Calculated properties

Crystal, System, Method, Remark, "log10(k_rev/s⁻¹) at 300 °C, per site at unit coverages"
"Si3H8* → SiH3SiHSiH3* + H* on Br-precovered, Si-terminated Mo3Si(110) (7.4 Br/nm²)", 1.35 nm² surface supercell, harmonic transition-state theory on RPBE//rev-vdW-DF2, "the layer rearranges into a higher form than its reference, and a lower one may exist; the saddle has no imaginary mode on a rigid slab", 9.0
dissociation of adsorbed RuH2(PF3)2 into adsorbed RuH(PF3)2 and H on the Al/Ru-terminated RuAl(110) surface, -, harmonic transition-state theory on rev-vdW-DF2, this method missed its lab check on barriers, 9.8